## AlBNP (11-20) in P3m1, No. 156, thickness t = 7.9 Å
r²SCAN results
ionization potential (IP): 5.34 eV

## MgCdZn$_2$O$_4$ (100) in I-4m2, No. 119, thickness t = 11.1 Å
GGA-PBEsol results
ionization potential (IP): 4.51 eV

## K$_2$Ag$_2$GeSe$_4$ (010) in Fddd, No. 70, thickness t = 10.2 Å
GGA-PBEsol results
ionization potential (IP): 5.08 eV

## InGaSSe in Cm, No. 8, sheet, layer count 3
rev-vdW-DF2 results
remark: doubtful
ionization potential (IP): 5.65 eV

## Ga5P2As2Sb in C2, (100) surface, 17.9 Å film
TM results
ionization potential (IP): 4.82 eV

## IGZO (InGaZnO$_4$) in R3m, No. 160, (11-20)-oriented surface, thickness t = 5.0 Å
HSE06+D3(BJ) results
remark: doubtful: the cells may differ in a second way, such as a distortion that only some of them made, so their differences needn't come from the stated change
ionization potential (IP): 6.79 eV

## ScInS$_3$, sheet
TASK results
ionization potential (IP): 6.90 eV

## YSc2InN4 in Imma, (110) surface, 11.5 Å film
HSE06 results
ionization potential (IP): 4.25 eV

## CsKS (100) in P4/nmm, No. 129, thickness t = 15.1 Å
LDA results
ionization potential (IP): 3.23 eV

## Hf$_2$CN$_4$ (11-20) in P-3m1, No. 164, thickness t = 7.0 Å
r²SCAN results
ionization potential (IP): 5.17 eV

## Cd$_4$HgS$_4$Se (010) in Imm2, No. 44, thickness t = 8.3 Å
r²SCAN results
ionization potential (IP): 5.85 eV

## SrCu$_2$Se$_2$ (11-20) in P-3m1, No. 164, thickness t = 6.2 Å
N12 results
ionization potential (IP): 3.50 eV

## InSbO3, sheet
WC results
ionization potential (IP): 5.45 eV

## ZrTiSnS$_6$, sheet
LDA results
ionization potential (IP): 6.65 eV

## potassium hydrosulfide (KHS) in Cmcm, No. 63, (100)-oriented surface, thickness t = 7.0 Å
GGA-PBEsol results
ionization potential (IP): 4.43 eV

## Cr$_2$TeO$_6$, (001) film, ca. 9 Å thick
HSE06 results
ionization potential (IP): 8.11 eV

## Mg$_2$AgAlSe$_4$ (100) in I-42m, No. 121, thickness t = 5.9 Å
r²SCAN results
ionization potential (IP): 6.02 eV

## Na$_3$Ba$_3$PBi$_2$ (10-10) in P-62m, No. 189, thickness t = 21.7 Å
GGA-PBEsol results
ionization potential (IP): 2.91 eV

## CaLa$_2$ZrO$_6$ (10-10) in R-3, No. 148, thickness t = 6.9 Å
HSE06 results
ionization potential (IP): 5.98 eV

## YTlGeBr$_6$ (11-20) in P312, No. 149, thickness t = 7.2 Å
HSE06 results
ionization potential (IP): 7.32 eV

## BaNiF4 in Cmc21, (010) surface, 21.6 Å film
GGA-PBEsol results
ionization potential (IP): 5.58 eV

## calcium squarate (CaC$_4$O$_4$) in I4$_1$/amd, No. 141, (110)-oriented surface, thickness t = 9.7 Å
HSE06 results
ionization potential (IP): 7.89 eV

## Al$_3$PAs$_2$ (100) in I-4m2, No. 119, thickness t = 4.0 Å
TASK results
ionization potential (IP): 6.04 eV

## CdSiN$_2$ (110) in I-42d, No. 122, thickness t = 13.5 Å
r²SCAN results
ionization potential (IP): 5.73 eV